According to r2SCAN+rVV10, MeCpH adsorbed on hydroxylated α-Al2O3(0001), with 15.3 bridging OH per nm² (adsorbed without dissociation, 0.73/nm²) (remark: not checked against measurements) has an adsorption energy (negative if bound) of -0.66 eV.

According to HSE06-D3//r2SCAN+rVV10, Hf(OEt)4 adsorbed on dried amorphous SiO2, with strained, exposed Si and 1.4 free OH per nm² (coverage 0.34 per nm², intact) (remark: the same calculation in r2SCAN+rVV10 missed its lab check; one small patch, and a learned potential made the glass; counts from the monomer, though the vapour can be largely dimers; the surface is metastable, as it has a lower form; at best metastable, as a reacted form is lower in r2SCAN+rVV10) has an adsorption energy (negative if bound) of -3.37 eV.

According to r2SCAN+rVV10//rev-vdW-DF2, Mo((CH3)3CN)2(N(CH3)2)2 adsorbed on Mo(110) precovered with 9.1 NH per nm² (supercell area of 1.75 nm²) (remark: the same calculation in rev-vdW-DF2 missed its lab check on clean surfaces; it may split as it lands) has an adsorption energy (negative if bound) of -1.28 eV.

According to r2SCAN+rVV10, NH$_2$ on hydroxylated monoclinic HfO$_2$(-111) with 2.3 terminal and 2.3 bridging OH per nm² (adsorbed without dissociation, 0.76/nm²) (remark: not checked against measurements) has an adsorption energy (negative if bound) of -1.31 eV.